Computed values

Q: What does DFT-PBEsol give for sodium lanthanum disulfide (NaLaS2) (P2/m)?
A: The crystal density is 3.80 g/cc.

Task: estimate the DFT-r2SCAN result for CsOH (Pnma).
Answer: crystal density 4.47 g/cc, formation energy with respect to competing phases -166 meV atom⁻¹ and cohesion energy 3.36 eV atom⁻¹